First-principles data

crystal & system & theory & remark & energy of reaction from the separated gas molecule and glass, negative when energetically favored [eV] \\
\hline
MgSiO$_3$ with an amorphous structure & reaction Si-O + HCl → Si-Cl + H-O of one molecule with one Si-O bond, one 1.62 Å bond screened for low product energy, nearest neighbours 4 O for the attacked Si and 1 Si plus 2 Mg for the leaving O, whose remaining bonds lie 93° and 145° from this one & r2SCAN on r2SCAN+rVV10 geometries & the same calculation in r2SCAN+rVV10 missed its lab check on reaction energies; a learned potential made the glass; other bonds change too; the search is unsure in glasses with a metal; the molecule splits at another bond first & 0.48 \\